Calculations on W3VSe8 (P-6m2) (-0.8% biaxial strain in the (10-10) plane) with PBEsol+DMFT yield a largest lasting moment of a d shell in the paramagnet of 0.572 μB, a largest instantaneous moment of a d shell of 1.880 μB and a mass enhancement of the quasiparticles of 1.514.

Calculations on Cr5CsSe8 (C2/m) (P = 2 GPa) with r2SCAN yield a largest spin moment on one atom of 3.171 μB.

Calculations on PbNb5 (Cmmm) with PET-OMat-S (machine-learned potential) yield a lowest optical phonon at the zone centre (negative if imaginary) of 79.86 cm⁻¹.

Calculations on Mn4KAs3 (P4/mmm) with optPBE-vdW (remark: doubtful: it relaxed to a cell whose proportions differ from the given one's by over 8%) yield a volume of 19 Å³/atom.

Calculations on ZnAgSeH (R-3m) with PET-OMAD-S (machine-learned potential) yield a lowest optical phonon at the zone centre (negative if imaginary) of -100.8 cm⁻¹.

Calculations on hexagonal lanthana (P-3m1) with PBEsol yield an elastic constant C33 of 133.2 GPa, an elastic constant C44 of 64.19 GPa, a Poisson's ratio (Hill average) of 0.342, a longitudinal speed of sound in a polycrystal of 5.178 km/s, a transverse speed of sound in a polycrystal of 2.538 km/s and an elastic Debye temperature of 337.0 K. Experiment gives it a Debye temperature of 433 K.

Calculations on Pb3Ge5Se2Te6 (Cm) (uniaxial strain ∥ [100]: -1%) with LAK (remark: doubtful) yield a hole mass (harmonic mean over directions) of 0.282 m_e.

With LDA, we obtain for ZrSc2O (P63/mmc) a volume of 16 Å³/atom.

With SevenNet-0 (machine-learned potential), we obtain for Cr4N3 (I4/mmm) a volume of 9 Å³/atom.

Calculations on RhTi2 (I4/mmm) (uniaxial strain ∥ [001]: -3%) with LDA yield a density of states within about 0.2 eV of the Fermi level of 0.549 states/eV per atom and a mean Fermi velocity of 3.742 10⁵ m/s.

With LDA, we obtain for AgPbBi2Te4 (P2/m) (at 2 GPa) a density of states within about 0.2 eV of the Fermi level of 0.429 states/eV per atom.

Calculations on MoZrS2Te2 (P-6m2) with r2SCAN+rVV10 yield a volume of 24 Å³/atom.

With r2SCAN, we obtain for MgTaIr2 (Fm-3m) a reflectance at 589 nm of 45.32 %, a refractive index at 589 nm of 3.605, an extinction coefficient at 589 nm of 2.273, a refractive index at 193 nm of 1.419 and an extinction coefficient at 193 nm of 2.483.

Calculations on C16F8I2 (P21/c) (at 8 GPa) with HSE06+D3(BJ) yield an electron effective mass of 1.97 m_e.

With PBEsol, we obtain for Al2Fe2Y (I4/mmm) ((110)-layered antiferromagnetic order) a calculated band gap of 0.0 eV.

Calculations on Al5GaP6 (P31m) with HSE06@PBE yield a calculated smallest direct gap of 2.932 eV.

With r2SCAN, we obtain for Cr4Al11 (P-1) (+3.6% uniaxial strain along [100]) a density of states within about 0.4 eV of the Fermi level of 0.376 states/eV per atom, a spin polarisation near the Fermi level of -45.77 % and a largest spin moment on one atom of 2.117 μB.

With PET-OMat-S (machine-learned potential), we obtain for OsFeP2 (P21/m) a shear modulus (Hill average) of 100.4 GPa, a Young's modulus (Hill average) of 259.9 GPa, a Poisson's ratio (Hill average) of 0.295, a longitudinal speed of sound in a polycrystal of 5.842 km/s, a transverse speed of sound in a polycrystal of 3.152 km/s and an elastic Debye temperature of 449.5 K.

With vdW-DF-cx, we obtain for Ga3B3N4As2 (Amm2) a calculated band gap of 0.0 eV.

With HSE06+D3, we obtain for Bi4P2Se3 (P-3m1) (on the lattice of Bi4As2Se3) a calculated band gap of 0.8 eV.

With PBEsol+DMFT, we obtain for Fe2Ni5Mn (I4/mmm) ((001) biaxial strain, ε∥ = -3%, ε⊥ = 0) a largest lasting moment of a d shell in the paramagnet of 3.144 μB and a largest instantaneous moment of a d shell of 3.392 μB.

Calculations on AlCoMn2 (F-43m) ((110)-plane biaxial strain: +0.75%) with MACE-MPA-0 (machine-learned potential) yield an energy relative to the unstrained cell of 1.150 meV/atom and a mean in-plane stress, positive in tension of 2.088 GPa.

With PBEsol, we obtain for In5Au6 (C2/m) (uniaxial strain ∥ [100]: -1.5%) a volume of 20 Å³/atom.

Calculations on PdRb2S2 (Cmc21) with PBEsol yield a bulk modulus of 35 GPa.

With SevenNet-0 (machine-learned potential), we obtain for Cu3WTi3 (R3m) (remark: doubtful: it relaxed to a cell whose proportions differ from the given one's by over 8%) a lowest optical phonon at the zone centre (negative if imaginary) of 31.75 cm⁻¹.

Calculations on Pd8Mo (I4/mmm) with PBEsol yield a volume of 15 Å³/atom.

With PBEsol+DMFT, we obtain for Ni3Mn2 (R-3m) ((10-10)-plane biaxial strain: -3.6%) a calculated band gap of 0.0 eV.

With HSE06+D3(BJ), we obtain for GeH3BCl5PSn (P21/m) (P = 1 GPa) an electron effective mass of 1.01 m_e.

With HSE06, we obtain for NiPd2CuSn4 (C2/m) a volume of 19 Å³/atom.

Calculations on Pt7Cr (I4/mmm) (uniaxial strain ∥ [001]: +1.5%) with N12 (remark: doubtful) yield a magnetic moment of 0.3 μB/atom.

With PET-MAD-S 1.6 (machine-learned potential), we obtain for TcCsF6 (R-3m) a lowest optical phonon at the zone centre (negative if imaginary) of 59.73 cm⁻¹.

With mBEEF, we obtain for Sb4SeS2 (R-3m) (remark: doubtful: it includes the strain energy of another functional's geometry) a formation energy of -0.1 eV/atom.